Calculations on Ba₂Eu₂Cu₂Ti₂O₁₁ (space group P4/mmm) with DFT-r2SCAN yield a density of 6.83 g/cm³.
With r²SCAN+rVV10, we obtain for tellurium dioxide (space group Pmc2₁) a distance to the next valence band of 0.24 eV.
With DFT-r2SCAN, we obtain for BaYAuS₃ (space group Cmcm) a shear modulus of 28.7 GPa, a Young's modulus of 73.4 GPa, a Poisson ratio of 0.28, a density of 5.92 g/cm³, a hydrostatic bulk modulus of 54.6 GPa and a universal anisotropy index of 0.74.
With DFT-r2SCAN, we obtain for Ca2Ni4InSb3 (space group P-4m2) a plasma frequency of 4.59 eV, a rms Fermi velocity of 5.42 ×10⁵ m/s, a resistivity times mean free path of 13.1 ×10⁻¹⁶ Ω m², a lowest plasma frequency of 4.30 eV, a highest plasma frequency of 4.72 eV and a resistivity times mean free path along best axis of 11.9 ×10⁻¹⁶ Ω m².
Calculations on dichloroquinacridone (space group P-1) with r²SCAN+rVV10 shifted to the HSE06 gap yield a refractive index at long wavelengths of 2.09, an electronic permittivity of 4.38, a refractive index at 589 nm of 2.77, a birefringence at long wavelengths of 0.866, a birefringence at 589 nm of 2.031 and an onset of direct absorption at 1 per μm of 2.02 eV.
With DFT-r2SCAN, we obtain for CaTcO₄Br (space group C2/m) a nearest neighbours (Tc–O) of 1.71 Å, a nearest neighbours (Ca–O) of 2.35 Å and a nearest neighbours (Ca–Br) of 2.83 Å.
Calculations on PuMoF₆ (space group C2/m) with DFT-HSE06 yield a calculated band gap of 3.3 eV.
Calculations on Zn(HF)₂(AsF₆)₂ (space group P-1) with r²SCAN+rVV10 yield an energy above hull of 6 meV/atom, a cohesive energy of 3.53 eV/atom and a density of 3.62 g/cm³.